DFT results

| formula | symmetry | theory | result |
|---|---|---|---|
| ordered UGa₁.₅Al₀.₅ | P6₃/mmc | DFT-r2SCAN | minimum U–U interatomic distance 2.60 Å; minimum Ga–Ga interatomic distance 2.67 Å; shortest Ga–Al bond length 2.69 Å |
| ordered KI₀.₅Br₀.₅ | Pmmn | r2SCAN+rVV10 | shortest K–Br bond length 3.27 Å; shortest K–I bond length 3.41 Å |
| CsNa2SbCl6 | R3 | r2SCAN+rVV10 | shortest Sb–Cl bond length 2.60 Å; shortest Na–Cl bond length 2.70 Å; shortest Cs–Cl bond length 3.34 Å |
| La₃AtO₇ | Cmcm | DFT-r2SCAN | shortest At–O bond length 2.15 Å; shortest La–O bond length 2.36 Å |
| BaIrPd2In4 | R-3m | DFT-r2SCAN | shortest Pd–In bond length 2.78 Å; shortest Ir–In bond length 2.80 Å; shortest Ba–In bond length 3.54 Å |
| GaTa₂F₁₁ | Ibam | DFT-r2SCAN | shortest Ta–F bond length 1.89 Å; shortest Ga–F bond length 2.58 Å |
| CsTl₂MoCl₈ | P2/m | r2SCAN+U+rVV10 | shortest Mo–Cl bond length 2.42 Å; shortest Tl–Cl bond length 2.85 Å; shortest Cs–Cl bond length 3.37 Å |
| LaPd₂P₂ | I4/mmm | DFT-r2SCAN | minimum P–P interatomic distance 2.25 Å; shortest Pd–P bond length 2.51 Å; shortest La–P bond length 3.19 Å |
| NaRhP₂O₇ | P2₁ | DFT-r2SCAN | shortest P–O bond length 1.51 Å; shortest Rh–O bond length 2.02 Å; shortest Na–O bond length 2.29 Å |
| C₆H₇ClN₂O₂ | P1̄ | r2SCAN+rVV10 | shortest H–N bond length 1.03 Å; shortest C–H bond length 1.08 Å; shortest O–N bond length 1.22 Å; minimum C–C interatomic distance 1.38 Å; shortest H–Cl bond length 2.09 Å |
| Y₆AlS₃ | P2₁/m | r2SCAN+rVV10 | shortest Y–S bond length 2.69 Å; shortest Y–Al bond length 2.98 Å |
| Nb₂CuSn | P4/mmm | DFT-r2SCAN | shortest Cu–Sn bond length 2.80 Å; minimum Nb–Nb interatomic distance 2.80 Å |